Simulation summary

We ran harmonic transition-state theory on r2SCAN+rVV10//rev-vdW-DF2 on the reaction TaF5* + SiCl3* → TaF4* + SiCl3F* on the Si-terminated TaSi2(10-12) surface (remark: the same calculation in rev-vdW-DF2 missed its lab check on barriers; further bonds break past the saddle) and found that its log10 of the forward rate constant in s⁻¹ (200 °C, per site at unit coverages) is 3.3, its log10 of the forward rate constant in s⁻¹ (300 °C, per site at unit coverages) is 4.8, its log10 of the forward rate constant in s⁻¹ (400 °C, per site at unit coverages) is 5.8 and its log10 of the backward rate constant in s⁻¹ (300 °C, per site at unit coverages) is 5.2. We ran harmonic transition-state theory on r2SCAN+rVV10//rev-vdW-DF2 on the step in which adsorbed CH3C(C)CH2 and adsorbed O react to give adsorbed CH3C(C)CH and adsorbed OH on Mo(110) (remark: the same calculation in rev-vdW-DF2 missed its lab check on barriers) and found that its log10 of the forward rate constant in s⁻¹ (200 °C, per site at unit coverages) is 0.1, its log10 of the forward rate constant in s⁻¹ (300 °C, per site at unit coverages) is 2.4, its log10 of the forward rate constant in s⁻¹ (400 °C, per site at unit coverages) is 4.0 and its log10 of the backward rate constant in s⁻¹ (300 °C, per site at unit coverages) is 6.4. When the CH2NH* fragmentation step giving CH2* + NH* on an Co(0001) slab is calculated with harmonic transition-state theory on RPBE//rev-vdW-DF2, the log10 of the forward rate constant in s⁻¹ (200 °C) is 4.1, the log10 of the forward rate constant in s⁻¹ (300 °C) is 5.7, the log10 of the forward rate constant in s⁻¹ (400 °C) is 6.9, the log10 of the backward rate constant in s⁻¹ (300 °C, per site at unit coverages) is 2.5 and the log10 of the reaction probability per collision from the gas (300 °C) is -7.2. We ran harmonic transition-state theory on rev-vdW-DF2 on chlorine-assisted abstraction N2H4* + Cl* → NH2NH* + HCl* on Ru(0001) precovered with 6.9 Cl per nm² (slab area 1.02 × 10⁻¹⁴ cm² per cell) (remark: this method missed its lab check on clean surfaces' barriers; the barrier may be too high, as the path starts above the reactants' lowest state) and found that its log10 of the forward rate constant in s⁻¹ (200 °C, per site at unit coverages) is 0.6, its log10 of the forward rate constant in s⁻¹ (300 °C, per site at unit coverages) is 3.2 and its log10 of the forward rate constant in s⁻¹ (400 °C, per site at unit coverages) is 5.0. We ran harmonic transition-state theory on RPBE//rev-vdW-DF2 on the reaction Al(CH3CH(CH2)CH3)3* + Ti(CH3)Cl3* → Al(CH3CH(CH2)CH3)3Cl* + Ti(CH3)Cl2* on Al-terminated γ-TiAl(110) (remark: the saddle is only one stage's, and another may be higher; DFT didn't follow the whole path) and found that its log10 of the forward rate constant in s⁻¹ (200 °C, per site at unit coverages) is 12.8, its log10 of the forward rate constant in s⁻¹ (300 °C, per site at unit coverages) is 13.1 and its log10 of the forward rate constant in s⁻¹ (400 °C, per site at unit coverages) is 13.1. We ran harmonic transition-state theory on optB88-vdW//rev-vdW-DF2 on the reaction Al(N(CH3)2)(Me-amd)* → Al(Me-amd)* + N(CH3)2* on Al-terminated θ-CuAl2(001) (Me-amd: N,N'-dimethylacetamidinate) (remark: the same calculation in rev-vdW-DF2 missed its lab check on barriers) and found that its log10 of the forward rate constant in s⁻¹ (200 °C) is 6.0, its log10 of the forward rate constant in s⁻¹ (300 °C) is 7.3, its log10 of the forward rate constant in s⁻¹ (400 °C) is 8.2 and its log10 of the backward rate constant in s⁻¹ (300 °C, per site at unit coverages) is 7.6. We ran harmonic transition-state theory on rev-vdW-DF2 on the decomposition of surface-bound CHCO to surface-bound CHC and oxygen adatom on Rh(211) (remark: this method missed its lab check on barriers) and found that its log10 of the forward rate constant in s⁻¹ (200 °C) is -1.7, its log10 of the forward rate constant in s⁻¹ (300 °C) is 0.9, its log10 of the forward rate constant in s⁻¹ (400 °C) is 2.7 and its log10 of the backward rate constant in s⁻¹ (300 °C, per site at unit coverages) is -2.4. When the decomposition of surface-bound HN(CH3)2 to surface-bound CH3NHCH2 and hydrogen adatom on Ir(111) is calculated with harmonic transition-state theory on optB88-vdW//rev-vdW-DF2 (remark: the same calculation in rev-vdW-DF2 missed its lab check on barriers), the log10 of the forward rate constant in s⁻¹ (200 °C) is 4.5, the log10 of the forward rate constant in s⁻¹ (300 °C) is 5.9, the log10 of the forward rate constant in s⁻¹ (400 °C) is 6.9, the log10 of the backward rate constant in s⁻¹ (300 °C, per site at unit coverages) is 3.6 and the log10 of the reaction probability per collision from the gas (300 °C) is 0.0. We ran harmonic transition-state theory on r2SCAN+rVV10//rev-vdW-DF2 on SiBr3CH3(ads) → SiBr2CH3(ads) + Br(ads) on Si-terminated tetragonal MoSi2(112) (remark: the same calculation in rev-vdW-DF2 missed its lab check on barriers) and found that its log10 of the forward rate constant in s⁻¹ (200 °C) is 5.2, its log10 of the forward rate constant in s⁻¹ (300 °C) is 6.5, its log10 of the forward rate constant in s⁻¹ (400 °C) is 7.4, its log10 of the backward rate constant in s⁻¹ (300 °C, per site at unit coverages) is -7.1 and its log10 of the reaction probability per collision from the gas (300 °C) is -5.9. We ran harmonic transition-state theory on RPBE//rev-vdW-DF2 on the reaction SiF2* → SiF* + F* on Si-terminated CoSi2(111) and found that its log10 of the forward rate constant in s⁻¹ (200 °C) is 1.3, its log10 of the forward rate constant in s⁻¹ (300 °C) is 3.3, its log10 of the forward rate constant in s⁻¹ (400 °C) is 4.7, its log10 of the backward rate constant in s⁻¹ (300 °C, per site at unit coverages) is 4.6 and its log10 of the reaction probability per collision from the gas (300 °C) is -0.5. We ran harmonic transition-state theory on RPBE//rev-vdW-DF2 on the reaction Al(C2H5)3* + TaCl5* → Al(C2H5)3Cl* + TaCl4* on the Al-terminated Al3Ta(110) surface (remark: the program warned about an electronic state; close to its periodic image, so may depend on the cell's size; a lower path, on which other bonds change too, may exist; a much lower path may exist; no saddle was found on the path; further bonds break past the saddle) and found that its log10 of the forward rate constant in s⁻¹ (200 °C, per site at unit coverages) is -7.6, its log10 of the forward rate constant in s⁻¹ (300 °C, per site at unit coverages) is -3.9, its log10 of the forward rate constant in s⁻¹ (400 °C, per site at unit coverages) is -1.3 and its log10 of the backward rate constant in s⁻¹ (300 °C, per site at unit coverages) is -14.5. We ran harmonic transition-state theory on r2SCAN+rVV10//rev-vdW-DF2 on the dissociation of adsorbed SiHI into adsorbed SiI and H on Si/Ti-terminated C54 TiSi2(131) (a < b < c setting) (remark: the same calculation in rev-vdW-DF2 missed its lab check on barriers) and found that its log10 of the forward rate constant in s⁻¹ (200 °C) is 6.1, its log10 of the forward rate constant in s⁻¹ (300 °C) is 7.4 and its log10 of the forward rate constant in s⁻¹ (400 °C) is 8.3.